Calculated properties

Ordered Mg-for-Cu substitution (1 per 16 Cu sites) in Cu [Fm3̄m] (Cu₁₅Mg, no net charge, symmetry Im-3m, stretched along [110], other stresses zero) was studied in DFT (r2SCAN), where its transverse strain along [001] at 1% tensile strain equals -0.9 %, its transverse strain along [001] at 2.5% tensile strain equals -2.2 %, its transverse strain along [001] at 5% tensile strain equals -4.6 %, its transverse strain along [001] at 6.2% tensile strain equals -6.0 %, its transverse strain along [001] at 7% tensile strain equals -6.8 % and its transverse strain along [001] at 7.5% tensile strain equals -7.4 %.

the gas-phase protolysis Co(EtCp)2 + CH3OH → Co(CH3O)(EtCp) + EtCpH (EtCpH: 1-ethylcyclopentadiene) was studied in transition-state theory with Eckart tunneling on r2SCAN-D4//ωB97X-D3(BJ) (remark: the same calculation in ωB97M-V missed its lab check on rates; needs a change of spin, so may be far slower; another path, which needs no crossing of spins, may set the rate), where its log₁₀ of the high-pressure limiting rate coefficient in cm³ molecule⁻¹ s⁻¹ for the quartet channel at 100 °C equals -26.1, its log₁₀ of the high-pressure limiting rate coefficient in cm³ molecule⁻¹ s⁻¹ for the quartet channel at 200 °C equals -23.5, its log₁₀ of the high-pressure limiting rate coefficient in cm³ molecule⁻¹ s⁻¹ for the quartet channel at 300 °C equals -21.8 and its log₁₀ of the high-pressure limiting rate coefficient in cm³ molecule⁻¹ s⁻¹ for the quartet channel at 400 °C equals -20.6.

An O atom (bonded to 2 In and 1 Zn; 1.54 Å from the defect) at interstitial H (charge -1; as a hydroxyl; nearest metals Ga at 2.3 Å, Zn at 2.4 Å, Zn at 2.5 Å, Zn at 2.6 Å and In at 2.6 Å) in melt-quenched amorphous InGaZnO₄ (quench rate 3 K/ps) was studied in DFT (r2SCAN) (remark: such values missed their lab check; a learned potential made the glass; it may ionize in a larger cell; metals trap two of the electrons, and in HSE06 such forms are almost never as stable as charge +1), where its C_Q(¹⁷O) equals 3.55 MHz and its η (EFG) equals 0.85.

Within LAK on r2SCAN geometries, an O atom (bonded to 3 Ga; 3.30 Å from the defect) at an O vacancy (charge +2; the missing O was bonded to 3 Ga; nearest metals Ga at 2.2 Å, Ga at 2.4 Å, Ga at 2.5 Å, Ga at 2.5 Å and Ga at 2.8 Å) in amorphous gallium-zinc oxide (5:1 Ga:Zn) (remark: such values missed their lab check; a learned potential made the glass; includes a lasting rearrangement of the glass) is found to have a C_Q(¹⁷O) of 6.08 MHz.

Within RPBE//rev-vdW-DF2, the elementary reaction CH₂CH* → CH₂* + CH* on the Sc–Si termination of ScSi(010) (indices for a cell with c < a < b) (remark: not checked against measurements) is found to have a ΔE_rxn (species adsorbed separately) of 0.73 eV.

Within PBEsol ΔSCF on HSE06 geometries, an O atom (bonded to 4 Hf at 2.11 to 2.33 Å; 6.0 Å into the amorphous HfO2 from the interface) in a stack of amorphous HfO2 on amorphous InGa3Zn2O8 (remark: atoms' shifts narrowly missed their lab check; one small model of the interface) is found to have a core-level shift (CLS) of O 1s from its mean binding energy at interior sites of the amorphous HfO₂ of -0.23 eV, an initial-state O 1s core-level shift with respect to the average line position inside the a-HfO₂ of -0.18 eV and a final-state part of the O 1s CLS (vs. a-HfO₂ interior mean) of -0.05 eV.

Within r2SCAN ΔSCF on r2SCAN+rVV10 geometries, a C atom (in C8H21N2Si; bonded to 3 H and C, and to W of the surface) of reacted SiH2(NEt2)2 (split into C8H21N2Si (on W) and H (on W)) on uncovered (110) face of tungsten (at a coverage of 0.67/nm²) (remark: not checked against measurements; other products may be lower) is found to have a core-level C 1s binding-energy shift (relative to C bonded to 3 H and C in gaseous SiH2(NEt2)2, after adding the adsorbate-free surface's work function) of -0.16 eV, an initial-state part of the C 1s shift (relative to C bonded to 3 H and C in gaseous SiH2(NEt2)2, after adding the adsorbate-free surface's work function) of 2.62 eV and a final-state (screening) part of the C 1s shift (relative to C bonded to 3 H and C in gaseous SiH2(NEt2)2, after adding the adsorbate-free surface's work function) of -2.78 eV.

An O atom (neighbours In at 2.05 Å (which has 5 O), In at 2.06 Å (5 O), In at 2.13 Å (6 O)) in amorphous In-Zn oxide (In:Zn = 5:1) (defect-free, quenched sample 3) was studied in LAK ΔSCF on r2SCAN geometries (remark: not checked against measurements; a learned potential made the glass), where its O 1s BE shift vs. mean O BE of the defect-free film equals -0.33 eV.